Computed values

According to a mean-field microkinetic model on RPBE//rev-vdW-DF2 (worse than guessing on published processes), thermal ALD of TiAl on Al-terminated γ-TiAl(110) from TiI4, then AlH3(N(CH3)3) (doses: 10 Pa for 2 s then 100 Pa for 10 s, with 5 s purges) (remark: this model missed its lab check; some by-products' volatility is assumed; no growth of TiAl, with solid TiH2 favoured; that may be false, as this functional puts deposition too far uphill; not yet steady) has a net Al growth per cycle (100 °C) of 0.00 atoms/nm² and a net Ti growth per cycle (100 °C) of 0.014 atoms/nm².

At the a mean-field microkinetic model on optB88-vdW//rev-vdW-DF2 (worse than guessing on published processes) level, thermal ALD of CuAl2 on Al-terminated θ-CuAl2(001) from [Cu(iPr-amd)]2, then AlCl3, then H2 (doses: 10 Pa for 2 s then 100 Pa for 10 s then 100 Pa for 10 s, with 5 s purges, iPr-amd: N,N'-diisopropylacetamidinate) (remark: this model missed its lab check; the precursor already loosens a ligand as it lands; the model has no sink for the precursor's carbon, so any that stays limits growth; saturation is unsure, as dense layers rebuild the surface; no growth of CuAl2, with solid C favoured; that may be false, as this functional puts deposition too far uphill; not yet steady) shows a net Al growth per cycle (200 °C) of -0.018 atoms/nm² and a net Cu growth per cycle (200 °C) of -0.0081 atoms/nm².

According to a mean-field microkinetic model on RPBE//rev-vdW-DF2 (worse than guessing on published processes), thermal ALD of CoAl on Al/Co-terminated CoAl(110) from CoCl2, then AlH(CH3)2 (doses: 10 Pa for 2 s then 100 Pa for 10 s, with 5 s purges) (remark: this model missed its lab check; growth from the precursor alone may be false; no growth of CoAl, with solid C favoured; that may be false, as this functional puts deposition too far uphill) has a net Al growth per cycle (200 °C) of 0.00 atoms/nm², a net Co growth per cycle (200 °C) of 0.00 atoms/nm², a net Al growth per cycle (400 °C) of 0.00 atoms/nm² and a net Co growth per cycle (400 °C) of 0.00 atoms/nm².

According to a mean-field microkinetic model on optB88-vdW//rev-vdW-DF2 (worse than guessing on published processes), thermal ALD of RuAl on Al-terminated RuAl(100) from Ru(CO)5, then AlH(CH3)2 (doses: 10 Pa for 2 s then 100 Pa for 10 s, with 5 s purges) (remark: this model missed its lab check; growth from the precursor alone may be false; the model has no sink for the precursor's carbon, so any that stays limits growth; some by-products' volatility is assumed; no growth of RuAl, with solid C favoured; that may be false, as this functional puts deposition too far uphill) has a net Al growth per cycle (100 °C) of 0.00 atoms/nm² and a net Ru growth per cycle (100 °C) of 0.00 atoms/nm².

According to a mean-field microkinetic model on optB88-vdW//rev-vdW-DF2 (worse than guessing on published processes), thermal ALD of RhAl on Al/Rh-terminated RhAl(110) from Rh(Me-amd)(CO)2, then AlH3(N(CH3)3) (doses: 10 Pa for 2 s then 100 Pa for 10 s, with 5 s purges, Me-amd: N,N'-dimethylacetamidinate) (remark: this model missed its lab check; growth from the precursor alone may be false; the precursor already loosens a ligand as it lands; the model has no sink for the precursor's carbon, so any that stays limits growth; unlimited, CVD-like growth from an endless supply of gas, off the film's composition, with solid C favoured; the co-reactant alone keeps depositing its own metal) has a net Al growth per cycle (400 °C) of 1.1e+07 atoms/nm² and a net Rh growth per cycle (400 °C) of 2300 atoms/nm².

According to a mean-field microkinetic model on rev-vdW-DF2 (worse than guessing on published processes), TiCl4/Al(C2H5)3 thermal ALD of Al3Ti (TiCl4 dosed first) on Al-terminated Al3Ti(110) (doses: 10 Pa for 2 s then 100 Pa for 10 s, with 5 s purges) (remark: this model missed its lab check; saturation is unsure, as dense layers rebuild the surface; no growth of Al3Ti, with solid TiC favoured; that may be false, as this functional puts deposition too far uphill; not yet steady) has a net Al growth per cycle (100 °C) of -0.012 atoms/nm² and a net Ti growth per cycle (100 °C) of 0.12 atoms/nm².